Calculated properties

| Formula | Symmetry | System | Method | Remark | Result |
|---|---|---|---|---|---|
| niobium mononitride | Fm-3m | under uniaxial compression along [110], all other stress components relaxed | r2SCAN | in r2SCAN the structure is unstable, or nearly so, even before it's strained | σ_true (compression positive) at compressive strain ε = 0.8% 1.85 GPa; σ_true (compression positive) at compressive strain ε = 2% 5.27 GPa; σ_true (compression positive) at compressive strain ε = 4% 11.4 GPa; σ_true (compression positive) at compressive strain ε = 5% 13.6 GPa; σ_true (compression positive) at compressive strain ε = 6% 15.1 GPa; σ_true (compression positive) at compressive strain ε = 6.5% 14.9 GPa |
| TaAl3 | I4/mmm | D022 structure, in compression along [110], other stresses relaxed | RPBE | past the first instability in r2SCAN | σ_true (compression positive) at compressive strain ε = 14% 75.1 GPa; σ_true (compression positive) at compressive strain ε = 16% 94.3 GPa; σ_true (compression positive) at compressive strain ε = 18% 116.6 GPa; σ_true (compression positive) at compressive strain ε = 20% 142.5 GPa; σ_true (compression positive) at compressive strain ε = 22% 172.5 GPa; σ_true (compression positive) at compressive strain ε = 24% 206.4 GPa |